DFT results

compound, space group, case, method, remark, result
silicon (Si), Fd-3m, "Ga substituting for Si at the (111) coherent twin boundary, in the q = -1 charge state", r²SCAN (VASP), not checked against measurements, segregation energy at the site closest to the fault plane (negative = bound) -0.024 eV
regular Zn-O bond near the a-Al₂O₃/a-In₃GaZn₂O₈ interface, -, "0.6 Å into the amorphous In3GaZn2O8 from interface 2, total charge 0, reaction: Zn-O + H2 → Zn-H + H-O", r²SCAN+rVV10 + transition-state theory with a kT/h prefactor, one path at one site in one model; may include a change elsewhere in the stack; not checked against measurements, log10 of the ZPE-corrected reverse rate constant in s⁻¹ at 125 °C 0.7; log10 of the ZPE-corrected reverse rate constant in s⁻¹ at 400 °C 5.9
a 6-atom Cu cluster on α-cristobalite SiO2(101) with 4.9 Si-H per nm², -, unreacted with the surface, r²SCAN+rVV10, this method missed its lab check; rests on an intact structure that is metastable against reacting with the surface; the flat form isn't level, energy of the heaped or upright form less the flat-lying form -1.02 eV
tetragonal (P42/nmc) Hf₀.₅Zr₀.₅O₂ doped with 6.25 at.% Si (cation basis), -, "in-plane lattice fixed to the polar phase's (111) plane at 0% biaxial strain, most stable orientation of this phase, one Hf₁₅Zr₁₅Si₂O₆₄ special quasirandom structure", r²SCAN+rVV10, "not checked against measurements; the tetragonal cell is distorted, and is tetragonal only on average", "min(a_pc, b_pc, c_pc) 5.040 Å; intermediate pseudocubic lattice parameter 5.068 Å; pseudocubic long-axis length 5.247 Å"